Computed values

Crystal	System	Method	Remark	Shortest interfacial N-Ta bond, adsorbate N to substrate Ta [angstrom]
clean c-TaN(100) substrate, distorted, after NH2 adsorption	molecularly adsorbed at 0.65 per nm²	rev-vdW-DF2	the thin slab distorts; the surface is metastable, as it has a lower form	2.27